- gas-phase reaction Si(GeH3)(OMe)3 → Si(OMe)3 + GeH3: r²SCAN-D4//PBE0-D3(BJ) bond dissociation energy at 298 K (as an enthalpy) 298.8 kJ/mol
- gas-phase reaction In(triaz) → In + triaz, triaz: 1,3-diisopropyltriazenido: ωB97M-V//PBE0-D3(BJ) (remark: not checked against measurements; unsure, as CCSD(T) disagrees; spin-orbit coupling is treated only roughly) bond dissociation energy at 298 K (as an enthalpy) 301.2 kJ/mol, reaction Gibbs energy, ΔrG, at T = 298 K and p = 1 bar 263 kJ/mol, reaction Gibbs energy, ΔrG, at T = 500 K and p = 1 bar 234 kJ/mol, reaction Gibbs energy, ΔrG, at T = 700 K and p = 1 bar 206 kJ/mol
- gas-phase reaction MoI4 → MoI3 + I: r²SCAN-D4//PBE0-D3(BJ) bond dissociation energy at 298 K (as an enthalpy) 237.3 kJ/mol
- gas-phase reaction InMe2I → InMe2 + I: r²SCAN-D4//PBE0-D3(BJ) (remark: not checked against measurements) bond dissociation energy at 298 K (as an enthalpy) 301.7 kJ/mol
- gas-phase reaction Hf(OMe)4(py) → Hf(OMe)4 + pyridine, py: pyridine: PBE0-D3(BJ) (remark: not checked against measurements) bond dissociation energy at 298 K (as an enthalpy) 61.1 kJ/mol, entropy change of the reaction at 298 K and 1 bar 164 J/(mol K)
- gas-phase reaction Ti(C5Me5)(OH)3 → Ti(C5Me5)(OH)2 + OH: PBE0-D3(BJ) (remark: not checked against measurements) bond dissociation energy at 298 K (as an enthalpy) 395.4 kJ/mol, entropy change of the reaction at 298 K and 1 bar 174 J/(mol K)
- gas-phase reaction Ti(vinyl)(OMe)3 → Ti(OMe)3 + vinyl: ωB97M(2)//PBE0-D3(BJ) (remark: not checked against measurements) bond dissociation energy at 298 K (as an enthalpy) 276.1 kJ/mol
- gas-phase reaction Ti(NMe2)3(acac) → Ti(NMe2)2(acac) + NMe2, acac: acetylacetonato: r²SCAN-D4//PBE0-D3(BJ) (remark: not checked against measurements) bond dissociation energy at 298 K (as an enthalpy) 216.1 kJ/mol
- the gas-phase reaction WCl2(OiPr)4 → WCl(OiPr)4 + Cl: ωB97M(2)//PBE0-D3(BJ) bond dissociation energy at 298 K (as an enthalpy) 334.7 kJ/mol
- gas-phase reaction Ge(C5Me5)2 → Ge(C5Me5) + C5Me5: PBE0-D3(BJ) (remark: not checked against measurements) bond dissociation energy at 298 K (as an enthalpy) 237.5 kJ/mol, entropy change of the reaction at 298 K and 1 bar 221 J/(mol K)
- the gas-phase reaction B(NH2)(NMe2)2 → B(NMe2)2 + NH2: r²SCAN-D4//PBE0-D3(BJ) (remark: not checked against measurements) bond dissociation energy at 298 K (as an enthalpy) 482.7 kJ/mol
- gas-phase reaction AgCl(OH2) → AgCl + H2O: CCSD(T)//PBE0-D3(BJ) (remark: not checked against measurements) bond dissociation energy at 298 K (as an enthalpy) 75.3 kJ/mol
- gas-phase reaction RhCp(CO)(PEt3) → RhCp(CO) + PEt3: ωB97M(2)//PBE0-D3(BJ) (remark: not checked against measurements; a ground state's spin is unsure) bond dissociation energy at 298 K (as an enthalpy) 279.2 kJ/mol
- the gas-phase reaction CdBr → Cd + Br: r²SCAN-D4//PBE0-D3(BJ) bond dissociation energy at 298 K (as an enthalpy) 169.1 kJ/mol
- the gas-phase reaction InH2(tBu) → InH2 + tBu: PBE0-D3(BJ) (remark: not checked against measurements) bond dissociation energy at 298 K (as an enthalpy) 200.2 kJ/mol, entropy change of the reaction at 298 K and 1 bar 164 J/(mol K)
- the gas-phase reaction CH2Cl2 → CH2Cl + Cl: ωB97M-V//PBE0-D3(BJ) bond dissociation energy at 298 K (as an enthalpy) 331.8 kJ/mol, reaction Gibbs energy, ΔrG, at T = 298 K and p = 1 bar 290 kJ/mol, reaction Gibbs energy, ΔrG, at T = 500 K and p = 1 bar 260 kJ/mol, reaction Gibbs energy, ΔrG, at T = 700 K and p = 1 bar 230 kJ/mol